DFT results

crystal	space group	system	method	result	experimental value
tetragonal PbCl6	No. 123	-	r2SCAN+rVV10	ρ 3.42 g/cm³; decomposition energy (negative if stable) 129 meV atom⁻¹; cohesive energy of the solid 2.18 eV per atom	-
triclinic W2LaLiO8	No. 1	-	r2SCAN	ρ 6.51 g/cm³; decomposition energy (negative if stable) 20 meV atom⁻¹; cohesive energy of the solid 6.41 eV per atom	-
tetragonal Zn2SrAs2	No. 139	ISPIN = 1	r2SCAN	ρ 5.62 g/cm³; cohesive energy of the solid 2.83 eV per atom	-
trigonal TiLi7Si	No. 156	-	r2SCAN	ρ 1.33 g/cm³; decomposition energy (negative if stable) 160 meV atom⁻¹; cohesive energy of the solid 2.30 eV per atom; total density of states (TDOS) at EF 0.24 per eV per atom	-
GdF3	Pmmn	-	r2SCAN	ρ 7.40 g/cm³; decomposition energy (negative if stable) 143 meV atom⁻¹; cohesive energy of the solid 5.93 eV per atom	GdF3 (Pnma): density = 7.05 g/cm³
trigonal ZnYSbTe	No. 156	-	r2SCAN+rVV10	ρ 5.77 g/cm³; cohesive energy of the solid 3.76 eV per atom	-
fluorite PaO2	-	-	r2SCAN	ρ 10.87 g/cm³; cohesive energy of the solid 7.85 eV per atom; total density of states (TDOS) at EF 0.649 per eV per atom	density = 10.472 g/cm³ (fcc)
monoclinic BiSbS3	No. 11	-	r2SCAN	ρ 5.26 g/cm³; decomposition energy (negative if stable) 52 meV atom⁻¹; cohesive energy of the solid 3.05 eV per atom	-